{"compound": "K2Ag3BH4", "space_group": "P-3, trigonal", "method": "r2SCAN+rVV10", "magnetic moment [μB/atom]": 0.0}
{"compound": "Zr3Ir2PtAl3", "space_group": "P-62m, hexagonal", "method": "GGA-PBEsol", "computed E_g [eV]": 0.0}
{"compound": "KOH", "space_group": "Cmc21, orthorhombic", "method": "r2SCAN+rVV10", "orientation-averaged dn/dp [10⁻³ per GPa]": 8.57, "maximum stress-optic constant C [per TPa]": 5.4, "largest longitudinal-mode acousto-optic figure of merit [10⁻¹⁵ s³/kg]": 3.09, "maximum n⁷p²/(ρv) for Brillouin scattering [10⁻⁹ m² s/kg]": 79.5}
{"compound": "hexagonal YGaO3", "space_group": "P63cm, hexagonal", "method": "DD-r2SCANH with spin-orbit coupling", "computed E_g [eV]": 5.9}
{"compound": "cubic K2SiH6", "space_group": "Fm-3m, cubic", "method": "r2SCAN+rVV10", "atomic volume [A^3/atom]": 13}
{"compound": "Li3HSe", "space_group": "P63/mmc", "method": "r2SCAN+rVV10", "atomic volume [A^3/atom]": 12}
{"compound": "CuSbTe2", "space_group": "P63mc, hexagonal", "method": "HSE06 hybrid DFT", "magnetic moment [μB/atom]": 0.0}
{"compound": "Ac2CoAlO6", "space_group": "Fm-3m", "system": "temperature: 300", "method": "Boltzmann equation in PET-MAD, on a structure that the potential relaxed and DFT didn't", "mean LTC at 300 K (phonon Boltzmann equation, machine-learned force field) [W/m·K]": 8.05, "lattice contribution to the thermal conductivity at 300 K, maximum over all directions (Boltzmann transport, machine-learnt potential) [W/m·K]": 8.05, "min. principal κ_L (300 K, BTE, MLIP) [W/m·K]": 8.05, "ratio of maximum to minimum directional lattice thermal conductivity at 300 K from the Boltzmann transport equation with a machine learning interatomic potential": 1.00, "average isotopically pure lattice thermal conductivity at 300 K (BTE, machine-learning potential) [W/m·K]": 8.05, "mean ratio of phonon linewidth to phonon frequency at 300 K from the Boltzmann equation with MLIP force constants [%]": 2.3}
{"compound": "RuSi4P4", "space_group": "P1, triclinic", "method": "an optimally tuned hybrid (PBE-based)", "tuned SR EXX fraction [%]": 8.5, "spread of the WF selected for tuning [Å²]": 2.02}
{"compound": "Zn(SCN)2", "space_group": "Fdd2, orthorhombic", "method": "DD-r2SCANH with spin-orbit coupling", "smallest vertical gap relative to the band gap E_g, both from DD-r2SCANH [eV]": 0.00}
{"compound": "CaCl2-type CaBr2", "space_group": "Pnnm", "method": "r2SCAN meta-GGA", "mass per unit volume [g/cc]": 3.35, "E_compound − E_competing phases [meV/atom]": 7, "cohesive energy [eV/atom]": 3.89, "experiment": "density 3.4 g/cm³ (298 K), cohesive energy 3.76 eV per atom (heats of formation)"}
{"compound": "Ho3SbO3", "space_group": "C2/m", "method": "r2SCAN meta-GGA", "mass per unit volume [g/cc]": 8.72, "E_compound − E_competing phases [meV/atom]": 37}
{"compound": "K2HgTiO4", "space_group": "Amm2", "method": "HSE06 hybrid DFT", "computed direct gap E_g^dir [eV]": 3.07, "computed band-gap energy (incl. SOC) [eV]": 2.46}
{"compound": "Cs2InAlCl6", "space_group": "Fm-3m, cubic", "method": "HSE06 hybrid DFT", "computed direct gap E_g^dir [eV]": 3.98}
{"compound": "NaNbTe2", "space_group": "P63/mmc, hexagonal", "method": "r2SCAN+rVV10 with independent particles and G0W0's gap", "remark": "on G0W0's gap", "theoretical maximum solar cell efficiency for a film 500 nm thick [%]": 19.4, "α at λ = 1064 nm [per μm]": 0.00}
{"compound": "KSrTa2O6", "space_group": "P4/mmm", "method": "r2SCAN+rVV10", "computed E_g [eV]": 0.0}